compound	symmetry	system	functional	result
YSc<sub>2</sub>InN<sub>4</sub>	P4/mmm	-	r²SCAN	cell volume per atom 12.7 Å³/atom
ZnHg<sub>4</sub>S<sub>2</sub>Te<sub>3</sub>	R3m	-	Stillinger-Weber (force field)	elastic constant C<sub>44</sub> 16.85 GPa; polycrystalline Poisson's ratio ν (Hill average) 0.351; polycrystalline longitudinal sound velocity 3.120 km s⁻¹; isotropic aggregate V<sub>S</sub> 1.495 km s⁻¹; Debye temperature (elastic) 163.2 K
V<sub>3</sub>TaRu<sub>2</sub>	P4/mmm	-	r²SCAN	(ρλ)_c 9.093 10⁻¹⁶ Ω m²
GaIn<sub>4</sub>As<sub>3</sub>P<sub>2</sub>	R3m	P = 3 GPa	PBE0	computed E<sub>g</sub> (direct) 1.334 eV
B5Al2P4As3	R3m	-	r²SCAN	E<sub>form</sub> -0.19 eV/atom
RbPtO<sub>6</sub>Cl	P312	-0.5% uniaxial deformation along [0001]	optB88-vdW	E<sub>strained</sub> − E<sub>unstrained</sub> 0.072 meV per atom; stress along the uniaxial loading direction (positive for tension) -0.317 GPa
TiNiPt<sub>3</sub>	Cm	-	SevenNet-l3i5 (machine-learned potential)	isotropic aggregate V<sub>S</sub> 1.871 km s⁻¹; Debye temperature (elastic) 257.2 K
SbRh3	Pm-3m	+2.4% biaxial strain in the (001) plane	r²SCAN	cell volume per atom 15.5 Å³/atom
RbCd<sub>4</sub>P<sub>2</sub>Sb	R-3m	-	MACE-MPA-0 (machine-learned potential)	elastic constant C<sub>44</sub> 12.50 GPa; polycrystalline Poisson's ratio ν (Hill average) 0.309; polycrystalline longitudinal sound velocity 3.195 km s⁻¹; isotropic aggregate V<sub>S</sub> 1.681 km s⁻¹; Debye temperature (elastic) 184.0 K
Hf<sub>3</sub>S<sub>4</sub>Te<sub>2</sub>	C2/m	-2% equibiaxial strain in (100)	HISS	density of electronic states g(E) within roughly 0.2 eV on either side of the Fermi level 0.059 states/eV per atom
CaCdNH	P6<sub>3</sub>mc	-	PBEsol	directionally averaged hole effective mass (harmonic mean) 0.821 m₀; Hill-averaged shear modulus G<sub>H</sub> 41.73 GPa; Young's modulus (Voigt–Reuss–Hill average) 103.2 GPa; elastic constant C<sub>11</sub> 150.8 GPa; elastic constant C<sub>12</sub> 39.67 GPa
CaZr<sub>2</sub>Pd<sub>2</sub>	I4/mmm	-	HISS	density of electronic states g(E) within roughly 0.2 eV on either side of the Fermi level 0.351 states/eV per atom